{"formula": "La3CSb", "sg": "Pm-3m, No. 221", "case": "lanthanum-site strontium (Sr_La), 1 out of 24", "xc": "HISS", "DOS near EF (about ±0.4 eV) [states/eV per atom]": 0.541}
{"formula": "FeIr6Ga5", "sg": "C2/m", "xc": "PBEsol", "DOS near EF (about ±0.4 eV) [states/eV per atom]": 0.624, "spin polarization around the Fermi energy [%]": -43.67, "maximum atom-resolved spin moment [μB]": 3.122}
{"formula": "(001) Ga4Rh surface", "sg": "P-421c, No. 114", "case": "9.7 Å thick film", "xc": "PBEsol", "specific surface energy [J m⁻²]": 1.21}
{"formula": "Mg2TaN3", "sg": "C2/c", "case": "(110) surface, 14.9 Å film", "xc": "HSEsol", "calculated direct gap Eg,dir [eV]": 2.972}